DFT results

1. tetragonal KAgMnTe2 (P4/nmm, #129), (105) face: r2SCAN+rVV10 work function φ 3.61 eV
2. Tl2SnS2 (Fddd), (001) surface: PBEsol work function φ 3.70 eV
3. orthorhombic SmGdCrNiSi4 (Pmmn, #59), (105) face: r2SCAN work function φ 3.98 eV
4. tetragonal Ta3Te (P4/nmm, #129), (001) face: r2SCAN work function φ 3.80 eV
5. La2Fe3CoGe4 (C222), (010) surface: r2SCAN work function φ 2.14 eV
6. monoclinic Mn2B5 (C2/m, #12), (001) face, no spin: PBEsol work function φ 5.11 eV
7. tetragonal Zn9Be2Mn2As2Te10 (P42/nmc, #137), (100) face: r2SCAN+rVV10 work function φ 4.52 eV
8. monoclinic HfTiMnNiSi2 (P21/m, #11), (10-1) face: r2SCAN+rVV10 work function φ 3.93 eV
9. orthorhombic ZrWN2 (Pnma, #62), (103) face: r2SCAN work function φ 3.87 eV
10. tetragonal Mo3Cr (P4/nmm, #129), (001) face: r2SCAN work function φ 3.98 eV
11. trigonal scandium chromate (P-3, #147), (0001) face: r2SCAN work function φ 4.30 eV
12. hexagonal LuScVFe3 (P63mc, #186), (10-10) face: r2SCAN work function φ 3.30 eV
13. MoMn (Pm-3m), (310) surface: r2SCAN work function φ 3.90 eV
14. monoclinic InSn3Sb (C2/m, #12), (110) face: r2SCAN+rVV10 work function φ 4.32 eV
15. monoclinic TaSbAs (C2/m, #12), (10-1) face: r2SCAN work function φ 5.02 eV
16. trigonal LiSr6Ca4Cr6O26 (P-3, #147), (0001) face: r2SCAN work function φ 3.58 eV
17. orthorhombic HfFeP (Pnma, #62), (112) face, no spin: PBEsol work function φ 4.14 eV
18. tetragonal MnFe (P4/nmm, #129), (103) face: r2SCAN work function φ 4.05 eV
19. orthorhombic YNi2 (Cmcm, #63), (011) face, no spin: r2SCAN work function φ 3.39 eV
20. orthorhombic LaFe5P3 (Pnma, #62), (100) face: r2SCAN work function φ 2.73 eV
21. orthorhombic MnPdPt (Pnma, #62), (210) face: r2SCAN work function φ 4.85 eV
22. B2 TiCo (Pm-3m), (211) surface: r2SCAN work function φ 3.67 eV
23. tetragonal LiFeCo2 (P4/mmm, #123), (211) face: r2SCAN work function φ 3.19 eV
24. cubic Os2TaAl (Fm-3m, #225), (211) face: r2SCAN work function φ 4.28 eV
25. tetragonal ZrNb3Fe8 (P-4m2, #115), (110) face: r2SCAN work function φ 3.97 eV
26. tetragonal Cr4Pd (I4/m, #87), (100) face: r2SCAN+rVV10 work function φ 4.00 eV
27. Zr2Ta2CuC3 (P63/mmc), (10-10) surface: r2SCAN work function φ 3.82 eV
28. orthorhombic CrRu3O8 (Cmmm, #65), (100) face: r2SCAN work function φ 5.93 eV
29. rhombohedral Ta2Co3Ni (R-3m, #166), (20-25) face: r2SCAN work function φ 4.20 eV
30. Ti2Mn3Al (P63/mmc), (10-12) surface, no spin: PBEsol work function φ 4.11 eV
31. tetragonal Mn4Ir3Al (I-4m2, #119), (114) face: r2SCAN work function φ 4.75 eV
32. tetragonal W4Al (I4/m, #87), (121) face: r2SCAN work function φ 5.04 eV